1. monoclinic NiP2, under biaxial strain of +1.5% in the (010) plane: DFT (r2SCAN) calculated lowest direct bandgap 0.590 eV [experimental value: unstrained NiP2 (C2/c): optical gap 0.73 eV (298 K)]
2. magnesium zinc oxide (Mg3ZnO4) (P3m1, no. 156): hybrid DFT (HSE06) calculated lowest direct bandgap 3.738 eV
3. Ca4TeSeF4 (Cmmm, no. 65), (001) in-plane biaxial strain of +3%, no out-of-plane cell relaxation: DFT-LDA calculated lowest direct bandgap 2.178 eV
4. strontium scandium copper telluride (SrScCuTe3) (Cmcm, no. 63), cell parameters taken from BaScCuTe3: DFT-LDA calculated lowest direct bandgap 0.383 eV
5. scandium gallium nitride (Sc2GaN3) (C2/m, no. 12): hybrid DFT (HSE06) calculated lowest direct bandgap 2.159 eV
6. magnesium zinc tin arsenide (MgZnSn2As4) (I-4, no. 82): r2SCAN+D3(BJ)-ATM calculated lowest direct bandgap 0.663 eV
7. strontium hafnium vanadium oxide (SrHfV2O8) (P-3m1, no. 164): DD-r2SCANH calculated lowest direct bandgap 5.913 eV
8. magnesium mercury sulfide (Mg3HgS4) (P-43m, no. 215), -0.75% uniaxial deformation along [001]: DD-r2SCANH calculated lowest direct bandgap 3.537 eV